r2SCAN run on 4H-carborundum (#186), Ge_Si-V_C pair, on the hexagonal site of Si and the quasi-cubic site of C, net spin 0 μB at charge +2 and 1 μB at charge +1 finished: ΔQ in the one-dimensional configuration coordinate diagram (+2/+1) = 1.75 amu^½ Å, maximum displacement of any atom between the q = +2 and q = +1 geometries = 0.16 Å
LAK + Landauer transport run on Cu substituting for Si at the Σ9 (221)[1-10] symmetric tilt grain boundary in fluorite CoSi2, 0.79 solute atoms per nm² (remark: the same calculation in r2SCAN missed its lab check on pure metals' clean boundaries; may not be converged) finished: additional specific resistance due to the solute = -0.060 fΩ m², ASR (area-specific resistance) = 1.99 fΩ m², R̄ = 61.6 %, Landauer conductance per unit cross-sectional area = 0.3094 ×10¹⁵ S/m²
optB86b-vdW on r²SCAN geometries run on hexagonal Ta5N6 (#193), Sc_Ta, the lowest of the inequivalent sites (remark: not checked against measurements) finished: defect formation energy of dissolved Sc, chemical potentials fixed by bulk Sc and bulk Ta = -2.67 eV
RPBE ΔSCF on r²SCAN+rVV10 geometries run on TiN(111), with a full layer of NH in the places of the next N, C atom (in C6H18N3Ti; bonded to 3 H and N; one of 2 alike) of the adsorbed product of the step N-Ti(NEtMe)3* + NH3 → N-Ti(NH2)(NEtMe)2* + HNEtMe (earlier: Ti(NEtMe)4 binds at N-H and loses NEtMe as HNEtMe), coverage 1.08 per nm² (remark: not checked against measurements; an idealized termination; the product may have lower forms; the hole is probably overscreened in this small cell) finished: core-level C 1s binding-energy shift (relative to C bonded to 3 H and N in gaseous Ti(NEtMe)4, a mean over 4 such atoms, after adding the adsorbate-free surface's work function) = -2.42 eV
ωB97X-D3(BJ) run on the transition state of the gas-phase protolysis SiH3N(CH3)2 + (CH3)2NNH2 → SiH2(N(CH3)2)(NHN(CH3)2) + H2, singlet path finished: magnitude of the imaginary vibrational frequency = 1404 cm⁻¹, r(Si–H) for the extra bond linking the two reactants = 1.92 Å, bond order (Mayer) of the additional Si···H bonding interaction between the reactants = 0.17, overall charge on the first reactant's atoms by Hirshfeld (stockholder) partitioning = -0.15 e
HSE06 on r²SCAN+rVV10 geometries run on ZnO:Be (8.33 cat%), layered hexagonal structure with the layers fixed flat, clamped to the wurtzite phase's (0001) plane at -3% biaxial strain, one quasi-random Zn44Be4O48 cell (remark: not checked against measurements) finished: valence-band maximum (VBM) position vs. that of the WZ film, with energies lined up at the anions = -0.16 eV, conduction band offset (this phase's CBM minus the wurtzite film's, aligned on the anions) = -0.27 eV
r²SCAN+rVV10 on r²SCAN geometries run on initially bare β-Si3N4(10-10), then modified (added HF: 0.8 per nm²), recoil ejection of SiF from the surface, kick along the outward normal to the group SiF as a whole, which has 3 Si-N bonds to the surface and whose Si lies 1.58 Å below the highest atom, 1.32 nm² cell at 0 K (remark: not checked against measurements) finished: ΔE for removal of neutral SiF to infinity (all atoms frozen) = 12.64 eV
r²SCAN+rVV10 run on Si0.5Ge0.5(100)-p(2×2) buckled-dimer surface, no adsorbates, etch step PF3(g) → F (on 1 Si) + PF2 (on 1 Ge) (PF3 breaking its P-F bond), 1.22 nm² cell (remark: not checked against measurements; a higher saddle may lie on the way; one random arrangement of the alloy) finished: activation energy Ea with respect to the adsorbed reactant state = 0.70 eV, energy of the transition state with respect to the infinitely separated reactants = -0.28 eV, Ea,rev = 1.23 eV